{"compound": "LiIn2NpBr6", "space_group": "P21/c", "method": "r²SCAN+U", "mean Bader charge (Li) [e]": 0.92, "mean Bader charge (In) [e]": 0.76, "mean Bader charge (Np) [e]": 1.99, "mean Bader charge (Br) [e]": -0.74}
{"compound": "Bi3Ru3O11", "space_group": "Pn-3", "method": "r²SCAN", "Curie Weiss temperature [K]": -303}
{"compound": "ZrBeGe", "space_group": "P63/mmc", "method": "r²SCAN", "absorption of a small sphere in water (400 to 700 nm) [μm²/μm³]": 14, "absorption of a small sphere in water (700 to 1350 nm) [μm²/μm³]": 5.1}
{"compound": "Fr2PoBr2Cl4", "space_group": "I4/mmm", "method": "r²SCAN+rVV10 shifted to the HSE06 gap", "refractive index at long wavelengths": 2.00, "electronic permittivity": 4.00, "refractive index at 589 nm": 2.09, "birefringence at long wavelengths": 0.114, "birefringence at 589 nm": 0.157, "Abbe number": 15}
{"compound": "BaCaMgSe3", "space_group": "Cmcm", "method": "r²SCAN+rVV10", "remark": "elastically unstable", "density [g/cm³]": 4.32}
{"compound": "Au2PbBi", "space_group": "Amm2", "method": "r²SCAN", "volume [Å³/atom]": 24}
{"compound": "LaIr6Sn4", "space_group": "P-6m2", "method": "r²SCAN", "plasma frequency [eV]": 2.72, "rms Fermi velocity [×10⁵ m/s]": 3.78, "resistivity times mean free path [×10⁻¹⁶ Ω m²]": 27.6, "lowest plasma frequency [eV]": 2.47, "highest plasma frequency [eV]": 3.16, "resistivity times mean free path along best axis [×10⁻¹⁶ Ω m²]": 21.0}
{"compound": "Ga", "space_group": "Cmce", "method": "r²SCAN", "unscreened plasma energy of free electrons [eV]": 5.73, "least unscreened plasma energy over polarisations [eV]": 2.79, "lowest plasmon [eV]": 13.83, "sunlight absorbed by an opaque piece [%]": 32, "daylight through a 10 nm film [%]": 8, "width of hyperbolic range [eV]": 0.42}
{"compound": "Ni2PtSe6", "space_group": "C2/m", "method": "r²SCAN+rVV10", "electrons per atom (filled shells, Ni 3d)": 8.6, "band centre from the Fermi level (filled shells, Ni 3d) [eV]": -2.88, "electrons per atom (filled shells, Pt 5d)": 8.4, "band centre from the Fermi level (filled shells, Pt 5d) [eV]": -4.39, "electrons per atom (filled shells, Se 4p)": 4.3, "band centre from the Fermi level (filled shells, Se 4p) [eV]": -3.87}
{"compound": "C7H9N2NaO6", "space_group": "P-1", "method": "r²SCAN+rVV10", "electron mass within layers [m_e]": 38, "electron density of states mass [m_e]": 20, "effective density of conduction states at 300 K [per cm³]": 2.2e+21, "distance to the next conduction band [eV]": 0.09, "hole mass [m_e]": 5.0, "hole mass within layers [m_e]": 3.4}
{"compound": "Mn2OF3", "space_group": "Imma", "method": "r²SCAN+U shifted to the HSE06 gap", "calculated onset above band gap [eV]": 0.08, "onset of direct absorption at 10 per μm [eV]": 1.98, "direct absorption at 589 nm [per μm]": 34, "efficiency of an ideal solar cell 0.5 μm thick by direct absorption [%]": 29.7}
{"compound": "HfZr4TiSi4", "space_group": "P4/m", "method": "r²SCAN", "field gradient Vzz (Si) [×10²¹ V/m²]": 2.08, "field gradient's asymmetry (Si)": 0.01}